Simulation summary

At the DFT-r2SCAN level, Ba5Tl3O (P4/nmm) shows a largest atomic moment of 0.39 μB, a magnetisation of 0.00 T, a size of the spin polarisation at Fermi level of 0.00 % and a lead of parallel spins over the best other order of -29 meV per magnetic atom.

According to r2SCAN+U+rVV10, Mo2NiO7 (P-1, no. 2) has a largest atomic moment of 1.68 μB, a magnetisation of 0.00 T and a lead of parallel spins over the best other order of -6.6 meV per magnetic atom.

According to r2SCAN+U, Cu31LaO48 (R3, no. 146) has a largest atomic moment of 0.89 μB and a magnetisation of 0.03 T.

According to r2SCAN+rVV10, AlIn11MnSb24Sn6Zn5 (P1, no. 1) has a largest atomic moment of 4.24 μB, a magnetisation of 0.00 T and a lead of parallel spins over the best other order of -2 meV per magnetic atom.